DFT results

Q: What does r2SCAN+rVV10 give for Fr2CuBrCl3 (I4mm)?
A: The magnitude of e²qQ/h at the Br site is 207 MHz and the highest ν_NQR(Br) is 103 MHz.